Simulation summary

Formula, Space group, Theory, Result
tetragonal Ir3Zn5, I4/mmm, r2SCAN, enthalpy of formation -0.22 eV/atom
Ca2Rh5InGe2, P4/mbm, r2SCAN, DOS at the Fermi level 0.36 per eV per atom
orthorhombic LiCdPO4, Pna21, r2SCAN, ΔE(VB1–VB2) 0.00 eV
trigonal Cs3RbAg2F9, P-3m1, r2SCAN, energy above the ground-state hull 24 meV atom⁻¹; crystal binding energy relative to isolated atoms 3.33 eV/atom; ρ_calc 4.97 g/cm3
cubic Ba2InHfO6, Fm-3m, r2SCAN, CIE 1976 lightness 25; CIELAB red-green coordinate a* 3; b* -12; CIELAB chroma C* 12
orthorhombic Ca8MgGa2, Immm, r2SCAN, slope of ln(magnetic moment) vs. ln(volume) -2.05; bulk modulus of elasticity 22.8 GPa
orthorhombic CsK2PuO5, Immm, r2SCAN, splitting between the top valence band and the next same-spin band 0.00 eV
tetragonal Zr2MoPd, P4/mmm, r2SCAN, average Bader volume per Zr atom 14.6 Å³; average Bader volume per Mo atom 22.1 Å³; average Bader volume per Pd atom 22.3 Å³
KGdO2, R-3m, r2SCAN, splitting between the top valence band and the next same-spin band 0.00 eV
monoclinic BaMoO3(SeO3), P21/c, r2SCAN, elastic constant C46 -4.1 GPa
trigonal InZrTaO6, P-31c, r2SCAN, "Pugh's ratio B/G 2.16; longitudinal sound velocity 6.30 km s⁻¹; transverse sound velocity 3.37 km s⁻¹; vm 3.77 km s⁻¹; Debye temperature θD 484 K; κL,min 1.4 W/m-K"
monoclinic ordered Ba0.5Sr0.5LaSe2, P2/m, r2SCAN+rVV10, average Bader volume per Ba atom 27.1 Å³; average Bader volume per Sr atom 20.0 Å³; average Bader volume per La atom 23.8 Å³; average Bader volume per Se atom 36.8 Å³
orthorhombic Fr4RbBr5, Immm, r2SCAN+rVV10, enthalpy of formation -1.94 eV/atom
rhombohedral K3Sc3HfSe8, R-3m, r2SCAN+rVV10, calculated band gap Eg 1.44 eV
monoclinic C4H8Cl2O, C2/c, HSE06, calculated band gap Eg 5.50 eV
tetragonal La2RuIr3P4, P-4m2, r2SCAN, "ħω_p (intraband, unscreened) 3.59 eV; minimum unscreened plasma energy over polarizations 2.24 eV; lowest plasmon energy 18.35 eV; solar-weighted absorptance of an optically thick sample 52 %; T_lum (film thickness 10 nm) 30 %; spectral width of the hyperbolic regime 0.00 eV"
CaRhTeO6, P312, r2SCAN, mh* (ab plane) 2.3 m0; mh* along c 3.1 m0
tetragonal Ba5Al4Bi5, P4nc, r2SCAN+rVV10, Vzz(Al) 3.17 ×10²¹ V/m²; EFG asymmetry parameter η at the Al site 0.09; absolute value of eQV_zz/h at the aluminum nucleus 11.2 MHz; highest Al NQR frequency 3.36 MHz
monoclinic SrRhZn11, C2/m, r2SCAN, average Bader volume per Sr atom 17.8 Å³; average Bader volume per Rh atom 19.0 Å³; average Bader volume per Zn atom 15.4 Å³
tetragonal SrEuH2Cl2, P4mm, r2SCAN, incompressibility 44 GPa
rhombohedral AlSnSe, R-3m, r2SCAN+rVV10, "unscreened plasma frequency 2.00 eV; vF,rms 4.47 ×10⁵ m/s; λ × ρ0 62.9 ×10⁻¹⁶ Ω m²; lowest Drude plasma frequency 0.83 eV; maximum plasma energy ħω_p 2.38 eV; resistivity × MFP along the best axis 46.3 ×10⁻¹⁶ Ω m²"
C8H14NO7V, P-1, r2SCAN+SOC, SOC-corrected r2SCAN band gap 2.31 eV
rhombohedral bismuth trisulfide (Bi2S3), R-3m, r2SCAN+SOC, energy separation of the spin-split valence bands 0.00 meV; linear spin-splitting coefficient for holes 0.00 eV Å; conduction band spin-splitting energy 0.00 meV; coefficient α of the linear-in-k spin splitting in the conduction band 0.00 eV Å
triclinic RbH3P2O6, P-1, r2SCAN, "Pugh's ratio B/G 2.20; longitudinal sound velocity 3.63 km s⁻¹; transverse sound velocity 1.93 km s⁻¹; vm 2.16 km s⁻¹; Debye temperature θD 271 K; κL,min 0.74 W/m-K"
orthorhombic Na3Sr2EuBiSb2, Amm2, r2SCAN+rVV10, magnetization 0.29 T
monoclinic Ti2Cr4Si3C3, C2/c, r2SCAN, DOS at the Fermi level 0.46 per eV per atom
orthorhombic HgCdAsBr, Pmma, r2SCAN+rVV10 shifted to the HSE06 gap, "refractive index along the a axis at 589 nm 2.85; n (E ∥ b, λ = 589 nm) 2.89; c-axis refractive index at 589 nm 2.72"
monoclinic TaMo2Se6, C2/m, r2SCAN+rVV10, DOS at the Fermi level 0.15 per eV per atom
hexagonal MnAuZn4, P6/mmm, r2SCAN, wavelength at the reflectance minimum 630 nm; dip reflectance 59 %
AlTa3(PO4)6, R3, r2SCAN, energy above the ground-state hull 0.0 meV atom⁻¹; crystal binding energy relative to isolated atoms 6.15 eV/atom; ρ_calc 4.03 g/cm3; formation energy per atom including spin-orbit coupling -2.737 eV/atom
orthorhombic NdCoAl4, Pmma, r2SCAN, absorption cross section per unit volume of a small sphere in water from 400 to 700 nm 11 μm²/μm³; absorption cross section per unit volume of a small sphere in water from 700 to 1350 nm 3.0 μm²/μm³
monoclinic MnTa6C3S6, C2/m, r2SCAN, volume 15.7 Å³/atom